Simulation summary

r²SCAN0 run on As1 Ba24 O40 Si7 in I4̄m2 finished: density = 5.84 g/cm³, energy above competing phases = 32 meV/atom
r²SCAN run on Zr5AlSn3 in P63/mcm finished: density = 7.19 g/cm³, energy above competing phases = -23 meV/atom, cohesive energy = 5.30 eV/atom, states at Fermi level = 0.64 per eV per atom
r²SCAN run on Pt1 Ti6 Zn1 in Pm3̄ finished: density = 7.11 g/cm³, energy above competing phases = 14 meV/atom, cohesive energy = 4.81 eV/atom, states at Fermi level = 1.04 per eV per atom
r²SCAN run on Mo1 Nb3 in P4/mmm finished: density = 8.98 g/cm³, energy above competing phases = 10 meV/atom, cohesive energy = 6.30 eV/atom, states at Fermi level = 1.01 per eV per atom
r²SCAN+rVV10 run on Cu1 Te4 V2 in C2/m finished: density = 6.89 g/cm³, energy above competing phases = 63 meV/atom, cohesive energy = 3.81 eV/atom, states at Fermi level = 0.35 per eV per atom
r²SCAN+rVV10 run on Au7 Hg1 in Fm3̄m finished: density = 18.59 g/cm³, energy above competing phases = 16 meV/atom, cohesive energy = 3.42 eV/atom, states at Fermi level = 0.31 per eV per atom
r²SCAN+rVV10 run on In2 Se3 Zr1 in P2₁/m finished: density = 5.68 g/cm³, energy above competing phases = 38 meV/atom, cohesive energy = 4.18 eV/atom
r²SCAN+rVV10 run on Ga1 O3 Si1 in C2/c finished: density = 4.37 g/cm³, energy above competing phases = 174 meV/atom, cohesive energy = 5.63 eV/atom
r²SCAN run on Fe1 La1 Si1 in P4/nmm finished: density = 5.98 g/cm³, energy above competing phases = 62 meV/atom, cohesive energy = 4.90 eV/atom, states at Fermi level = 0.74 per eV per atom
r²SCAN+rVV10 run on I1 Si1 Y1 in P3̄m1 finished: density = 4.92 g/cm³, energy above competing phases = -11 meV/atom, cohesive energy = 4.71 eV/atom, states at Fermi level = 0.26 per eV per atom
r²SCAN+rVV10 run on Cd1 Cu2 Se2 Sn1 Te2 in Fmm2 finished: density = 5.95 g/cm³, energy above competing phases = 32 meV/atom, cohesive energy = 3.26 eV/atom
r²SCAN+rVV10 run on Cd3 Te4 Zn1 in P4̄3m finished: density = 5.77 g/cm³, energy above competing phases = 8 meV/atom, cohesive energy = 2.47 eV/atom